Task: estimate the MACE-MPA-0 (machine-learned potential) result for Ni2AgIn in P-6m2, hexagonal.
Answer: VRH shear modulus G 31.00 GPa, aggregate Young's modulus Y (VRH) 83.90 GPa, elastic constant C11 126.6 GPa, elastic constant C12 73.81 GPa, elastic constant C13 72.20 GPa and elastic constant C33 176.9 GPa